Simulation summary

Nb5TaCN2 (Cm) / r2SCAN meta-GGA / mean distance from Ta to its 3 nearest neighbours: 2.159 Å / mean distance from Nb to its 3 nearest neighbours: 2.173 Å